Calculated properties

| formula | system | functional | remark | ¹⁷O C_Q [MHz] |
|---|---|---|---|---|
| glassy InGaZnO4 | O atom (bonded to 2 In, 1 Ga and 1 Zn at 1.84 to 2.29 Å), quenched structure 3, no defects | r2SCAN with semicore states | such values missed their lab check; a learned potential made the glass | -1.59 |